crystal & symmetry & theory & result \\
\hline
ferroelectric RDP (RDP) & - & r2SCAN & total magnetic moment per atom 0.0 μB/atom \\
Li$_6$Ti$_2$O$_7$ & C2/c, monoclinic & r2SCAN & bulk modulus K 123 GPa \\